Simulation summary

ωB97M-V//ωB97X-D3(BJ) run on gas-phase dissociation LaCl2(OtBu)⁻ → LaCl2⁻ + OtBu (remark: not checked against measurements) finished: dissociation energy at 0 K = 4.82 eV
ωB97M-V//ωB97X-D3(BJ) run on gas-phase dissociation SiBr(NMe2)⁺ → SiBr + NMe2⁺ (rearranged) (remark: not checked against measurements) finished: dissociation energy at 0 K = 1.27 eV